Simulation summary

BaSn5S6 (Pmn21), temperature: 300 | Boltzmann equation in r2SCAN+rVV10 | mean relative phonon linewidth at 300 K (BTE, r2SCAN): 14.52 %
BiTa3S6 (P-62m), temperature: 300 | Boltzmann equation in r2SCAN | mean relative phonon linewidth at 300 K (BTE, r2SCAN): 0.73 % | relative coherence contribution to the lattice thermal conductivity at 300 K (BTE, r2SCAN): 2.50 %
CsB2PO6 (Pna21), temperature: 300 | Boltzmann equation in r2SCAN | mean relative phonon linewidth at 300 K (BTE, r2SCAN): 11.39 %
AlCrP2O2N4 (Pmc21), temperature: 300, grain: 20 | Boltzmann equation in r2SCAN | mean relative phonon linewidth at 300 K (BTE, r2SCAN): 0.44 % | relative coherence contribution to the lattice thermal conductivity at 300 K (BTE, r2SCAN): 0.59 %